First-principles data

Compound, Space group, Case, Method, Mean density of states in a window of roughly ±0.2 eV centred on E_F [states/eV per atom], Uniaxial normal stress (compression negative) [GPa]
Cu3Al5, Pm, +1% uniaxial strain along [100], PBE, 0.307, 1.212